| Formula | Space group | System | Theory | Remark | Surface energy γ [J m⁻²] |
|---|---|---|---|---|---|
| monoclinic BaIn<sub>4</sub>Sb<sub>2</sub>(010) surface | C2/m, No. 12 | 12.7 Å slab | PET-MAD-S 1.6 (machine-learned potential) | - | 0.36 |
| hexagonal Be<sub>2</sub>Hf(11-20) surface | P6/mmm, No. 191 | 11.3 Å slab | LDA | doubtful: it includes the strain energy of another functional's geometry | 2.82 |
| tetragonal Ti<sub>5</sub>Ru(110) surface | P4/mmm, No. 123 | 4.3 Å slab | r²SCAN | - | 1.87 |
| BaCaZn | P4/mmm | (110) surface, 5.5 Å film | LDA | - | 0.74 |
| wolframite-type indium orthoniobate(010) surface | - | 17.4 Å slab | HSE06 | - | 0.74 |
| cubic SnTe<sub>2</sub> (tin ditelluride) | Pa-3, No. 205 | (110) facet, 7.9 Å slab | vdW-DF3-opt2 | doubtful: it includes the strain energy of another functional's geometry | 0.31 |
| rhombohedral CaPdCuZn(11-20) surface | R3m, No. 160 | 8.5 Å slab | r²SCAN | - | 1.11 |
| cubic BaIrGe(001) surface | P2<sub>1</sub>3, No. 198 | 10.1 Å slab | vdW-DF2 | doubtful: it includes the strain energy of another functional's geometry | 0.74 |
| monoclinic PdNi<sub>2</sub>Ge<sub>2</sub>(010) surface | Pm, No. 6 | 12.9 Å slab | BLYP | doubtful: it includes the strain energy of another functional's geometry | 0.80 |
| tetragonal TiVGe(001) surface | P4/nmm, No. 129 | 21.0 Å slab | PET-OMat-S (machine-learned potential) | - | 1.69 |
| tetragonal BaMnFeP<sub>2</sub>(100) surface | I-4m2, No. 119 | 7.6 Å slab | LDA | doubtful: it includes the strain energy of another functional's geometry | 1.34 |
| hexagonal La<sub>3</sub>MnGa<sub>3</sub>Ge<sub>2</sub>(10-10) surface | P-62m, No. 189 | 18.7 Å slab | MACE-MPA-0 (machine-learned potential) | not the ground state | 0.81 |
| tetragonal YAg<sub>8</sub>(101) surface | I4/mmm, No. 139 | 7.6 Å slab | r²SCAN | - | 0.98 |
| Rh2Pt | P-3m1 | (0001) surface, 6.6 Å film | WC | doubtful: it includes the strain energy of another functional's geometry | 2.62 |
| orthorhombic tricopper germanide(100) surface | - | 8.3 Å slab | r²SCAN | - | 1.04 |
| trigonal RbLiHgF<sub>6</sub>(11-20) surface | P312, No. 149 | 10.8 Å slab | HSE06 | doubtful: it includes the strain energy of another functional's geometry | -0.22 |
| lacunar spinel V<sub>4</sub>GaSe<sub>8</sub>(001) surface | F-43m, No. 216 | 15.1 Å slab | PBEsol | - | 0.36 |
| tetragonal RuIr<sub>4</sub>Co<sub>3</sub>(110) surface | P4/mmm, No. 123 | 3.7 Å slab | r²SCAN+rVV10 | doubtful: it includes the strain energy of another functional's geometry | 3.10 |
| orthorhombic VCr<sub>5</sub>(100) surface | Cmmm, No. 65 | 12.0 Å slab | r²SCAN+rVV10 | doubtful: it includes the strain energy of another functional's geometry | 3.74 |
| K2PtH4 | P42/mnm | (100) surface, 11.1 Å film | PET-MAD-S 1.6+D3(BJ) (machine-learned potential) | - | 0.34 |
| monoclinic BaSiSe<sub>3</sub>(001) surface | C2/m, No. 12 | 16.0 Å slab | PET-OMAD-S (machine-learned potential) | - | 0.11 |
| SrPdCuGe2(100) surface | #119 | thickness t = 6.5 Å | HSE12 | doubtful: it includes the strain energy of another functional's geometry | 1.03 |
| orthorhombic BaCu<sub>2</sub>P<sub>4</sub>(010) surface | Fddd, No. 70 | 12.6 Å slab | PET-OMAD-S (machine-learned potential) | - | 0.69 |
| tetragonal La<sub>2</sub>AuGe(110) surface | P4/mmm, No. 123 | 7.7 Å slab | r²SCAN | - | 0.73 |